Simulation summary

## Mg3CdS4 in Pm-3m
DFT-PBE results
remark: without LO-TO splitting
highest phonon wavenumber at q = 0 (without LO–TO splitting): 279 cm⁻¹

## MgGePSb in R3m
vdW-DF-cx results
remark: doubtful: it includes the strain energy of another functional's geometry
formation energy per atom: 0.1 eV/atom